Computed values

r²SCAN run on single N-for-O substitution in a low-density model of amorphous InGaZnO4 at 5.53 g/cm³, charge -1, as a nitride ion, with N bonded to Ga at 1.88 Å, Zn at 1.89 Å, In at 2.19 Å, In at 2.23 Å (remark: a learned potential made the glass) finished: highest local vibrational mode frequency of the defect (harmonic, frozen host) = 732 cm^-1, QTAIM charge of that N atom = -1.58 e
r²SCAN run on one added water molecule (whole or as two hydroxyls) in amorphous In-Ga-Zn oxide (In:Ga:Zn = 10:1:1), charge 0, as two hydroxyls, with O bonded to In at 2.18 Å, In at 2.29 Å, In at 2.45 Å, and O bonded to Zn at 2.07 Å, In at 2.29 Å, In at 2.44 Å (remark: a learned potential made the glass) finished: highest local vibrational mode frequency of the defect (harmonic, frozen host) = 3675 cm^-1, average Bader charge of those O atoms = -1.27 e
r²SCAN run on interstitial O in amorphous In-Ga-Zn oxide (In:Ga:Zn = 2:1:1), charge -2, as an oxide ion, with O bonded to Ga at 1.86 Å, Ga at 1.93 Å, In at 2.16 Å (remark: a learned potential made the glass) finished: highest local vibrational mode frequency of the defect (harmonic, frozen host) = 612 cm^-1, QTAIM charge of that O atom = -1.32 e
r²SCAN run on N_O defect in a-In-Zn-O (In/Zn = 1/3), charge -1, as a nitride ion, with N bonded to Zn at 1.89 Å, Zn at 1.94 Å, Zn at 1.96 Å, In at 2.04 Å (remark: a learned potential made the glass) finished: highest local vibrational mode frequency of the defect (harmonic, frozen host) = 695 cm^-1, QTAIM charge of that N atom = -1.47 e
r²SCAN run on Cl interstitial in 4:1:1 (In:Ga:Zn) amorphous In-Ga-Zn oxide, charge -1, as a chloride ion, with Cl bonded to Ga at 2.57 Å, Zn at 2.72 Å, Zn at 2.82 Å, In at 2.82 Å (remark: a learned potential made the glass) finished: highest local vibrational mode frequency of the defect (harmonic, frozen host) = 209 cm^-1, QTAIM charge of that Cl atom = -0.71 e
r²SCAN run on F interstitial in 5:1:3 (In:Ga:Zn) amorphous In-Ga-Zn oxide, Q = -1, fluoride ion, CN = 3, r(In–F) = 2.17 Å, r(Zn–F) = 2.20/2.23 Å (remark: a learned potential made the glass) finished: highest local vibrational mode frequency of the defect (harmonic, frozen host) = 346 cm^-1, QTAIM charge of that F atom = -0.80 e
r²SCAN run on single N-for-O substitution in amorphous-phase In2O3, charge -1, as a nitride ion, with N bonded to In at 2.11 Å, In at 2.13 Å, In at 2.13 Å, In at 2.22 Å (remark: a learned potential made the glass) finished: highest local vibrational mode frequency of the defect (harmonic, frozen host) = 623 cm^-1, QTAIM charge of that N atom = -1.52 e
r²SCAN run on N_O defect in a-Ga-Zn-O (Ga/Zn = 1/2), net defect charge -1, nitrogen as nitride, bound to gallium at 1.88 Å and to three zinc atoms at 1.96, 2.00 and 2.01 Å (remark: a learned potential made the glass) finished: highest local vibrational mode frequency of the defect (harmonic, frozen host) = 696 cm^-1, QTAIM charge of that N atom = -1.52 e
r²SCAN run on F_O defect in a-In-Zn-O (In/Zn = 2/1), Q = +1, fluoride ion, CN = 3, r(Zn–F) = 2.10 Å, r(In–F) = 2.17/2.17 Å (remark: a learned potential made the glass) finished: highest local vibrational mode frequency of the defect (harmonic, frozen host) = 389 cm^-1, QTAIM charge of that F atom = -0.80 e
r²SCAN run on F interstitial in 3:2:1 (In:Ga:Zn) amorphous In-Ga-Zn oxide, q = -1, fluoride, d(F–In) = 2.15 Å, 2.27 Å (remark: a learned potential made the glass) finished: highest local vibrational mode frequency of the defect (harmonic, frozen host) = 380 cm^-1, QTAIM charge of that F atom = -0.80 e
r²SCAN run on F on O's site in amorphous In-Ga-Zn oxide (In:Ga:Zn = 1:3:6), charge -1, as a fluoride ion, with two electrons trapped near it, with F bonded to Ga at 2.01 Å, Zn at 2.13 Å, Zn at 2.25 Å (remark: a learned potential made the glass; in a larger cell the conduction band may take its electrons) finished: highest local vibrational mode frequency of the defect (harmonic, frozen host) = 302 cm^-1, QTAIM charge of that F atom = -0.81 e
r²SCAN run on substitutional F at the O site in a-InGaZnO with In:Ga:Zn = 3:1:1, charge -1, as a fluoride ion, with two electrons trapped near it, with F bonded to Ga at 1.89 Å, Ga at 2.07 Å (remark: a learned potential made the glass; in a larger cell the conduction band may take its electrons) finished: highest local vibrational mode frequency of the defect (harmonic, frozen host) = 424 cm^-1, QTAIM charge of that F atom = -0.78 e